Simulation summary

DFT (r2SCAN) predicts that chalcopyrite silver gallium diselenide (I-42d, No. 122) has a formation energy of -0.54 eV/atom. When it is measured, the formation enthalpy is -239.4 kJ/mol (298 K, EMF).
r2SCAN+rVV10 predicts that vacancy-ordered double perovskite cesium hexachlorohafnate has a formation energy of -2.41 eV/atom.
r2SCAN+rVV10 predicts that Sr<sub>2</sub>PBr (R-3m, No. 166) has a formation energy of -1.83 eV/atom.
DFT (r2SCAN) predicts that BeIn<sub>2</sub>S<sub>4</sub> (I-42m, No. 121) has a formation energy of -0.88 eV/atom.
r2SCAN+rVV10 predicts that potassium hexabromohafnate (Fm-3m, No. 225) has a formation energy of -1.81 eV/atom.
r2SCAN+rVV10 gives Ba2SbI (R-3m) a formation energy of -1.67 eV/atom.
r2SCAN+rVV10 predicts that vacancy-ordered double perovskite cesium zirconium bromide has a formation energy of -1.93 eV/atom. Measurements on it find a formation enthalpy of -1665 kJ/mol (298 K).
DFT (r2SCAN) predicts that LaRh<sub>5</sub>Si<sub>2</sub> (Immm, No. 71) has a formation energy of -0.84 eV/atom.
DFT (r2SCAN) gives SrCu<sub>2</sub>Sn<sub>2</sub> (I4/mmm, No. 139) a formation energy of -0.35 eV/atom.
r2SCAN+rVV10 predicts that TlLaSe<sub>2</sub> (R-3m, No. 166) has a formation energy of -1.65 eV/atom.
DFT (r2SCAN) predicts that BaAg<sub>2</sub>Sn<sub>2</sub> (I4/mmm, No. 139) has a formation energy of -0.43 eV/atom.